Computed values

Within r2SCAN, MgSiAs2O8 (Amm2) (-1% uniaxial strain along [010]) is found to have a distance from silicon to the furthest atom in its first coordination sphere of 1.876 Å and a strain averaged over the two transverse directions of 0.243 %.